Simulation summary

intermetallic TiMo (space group Cmmm) was studied in r2SCAN, where its resistivity times mean free path along worst axis equals 21.6 ×10⁻¹⁶ Ω m².
intermetallic LaCoNi₂ (space group R3m) was studied in r2SCAN, where its resistivity times mean free path along worst axis equals 41.3 ×10⁻¹⁶ Ω m² and its spin polarisation of current equals 85 %.
intermetallic EuMgPb₂ (space group P4/mmm) was studied in r2SCAN, where its resistivity times mean free path along worst axis equals 17.6 ×10⁻¹⁶ Ω m².
Within r2SCAN, intermetallic MgNiGa₆ (space group R3̄m) is found to have a resistivity times mean free path along worst axis of 15.1 ×10⁻¹⁶ Ω m².
the niobium cobalt boride Nb₃Co₄B₇ (space group Cmcm) was studied in r2SCAN, where its resistivity times mean free path along worst axis equals 29.4 ×10⁻¹⁶ Ω m² and its spin polarisation of current equals 11 %.
Within r2SCAN, the palladium aluminum oxide PdAlO₂ (space group R3̄m) is found to have a resistivity times mean free path along worst axis of 326 ×10⁻¹⁶ Ω m².
Ca7Pt2Ag2 (space group Imm2) was studied in r2SCAN, where its resistivity times mean free path along worst axis equals 25.1 ×10⁻¹⁶ Ω m².
Within r2SCAN, Fe2Ni8In (space group C2/m) is found to have a resistivity times mean free path along worst axis of 12.6 ×10⁻¹⁶ Ω m² and a spin polarisation of current of 82 %.
intermetallic La₃Rh₇Pd₂ (space group R3̄m) was studied in r2SCAN, where its resistivity times mean free path along worst axis equals 19.8 ×10⁻¹⁶ Ω m².
Within r2SCAN, Y3Sn4 (space group Cmcm) is found to have a resistivity times mean free path along worst axis of 40.9 ×10⁻¹⁶ Ω m².
La4InGa3 (space group R-3m) was studied in r2SCAN, where its resistivity times mean free path along worst axis equals 28.7 ×10⁻¹⁶ Ω m².
intermetallic BaPt₂Sn (space group Pmmn) was studied in r2SCAN, where its resistivity times mean free path along worst axis equals 104 ×10⁻¹⁶ Ω m².
Within r2SCAN, the palladium antimonide Pd₅Sb₂ (space group C2/m) is found to have a resistivity times mean free path along worst axis of 17.4 ×10⁻¹⁶ Ω m².
Within r2SCAN, V₄Ta₂Ge₃C₃ (space group C2/c) is found to have a resistivity times mean free path along worst axis of 21.6 ×10⁻¹⁶ Ω m².
Within r2SCAN, intermetallic Sr₂Ag₄ZnGa₃ (space group P4̄m2) is found to have a resistivity times mean free path along worst axis of 20.0 ×10⁻¹⁶ Ω m².
Within r2SCAN, intermetallic Ta₂Ru₃Pt₃ (space group Pmmm) is found to have a resistivity times mean free path along worst axis of 21.6 ×10⁻¹⁶ Ω m².